First-principles data

When defect complex of Hf_Ga and H near the interface of amorphous Al₂O₃ on amorphous InGaZnO₄ (d_int = 3.8 Å (in a-InGaZnO₄, from interface #1)) is calculated with HSE (remark: one site in one model; one charge is only metastable; the glass itself may hold the carrier; includes a wider rearrangement of the stack; this method missed its lab check), the (+2/0) charge transition level above the a-InGaZnO₄ VBM is 3.37 eV.
We ran HSE on missing O atom with H added, near the boundary of amorphous SiO₂ on amorphous InGaZnO₄ (d_int = 5.6 Å (in a-SiO₂, from interface #1)) (remark: one site in one model; one charge is only metastable; the passivant doesn't stay bonded at the defect; an unsure charge correction; its depth differs with its charge; this method missed its lab check) and found that its (+3/+2) charge transition level above the a-InGaZnO₄ VBM is 3.52 eV.
We ran TASK on O-deficient site (V_O) with 2 H added, close to the a-HfO₂/a-InGaZnO₄ interface (d_int = 0.8 Å (in a-InGaZnO₄, from interface #1)) (remark: one site in one model; the glass itself may hold the carrier; the passivant doesn't stay bonded at the defect; includes a wider rearrangement of the stack; the same calculation in HSE06 missed its lab check) and found that its (+4/+2) charge transition level above the a-InGaZnO₄ VBM is 2.14 eV.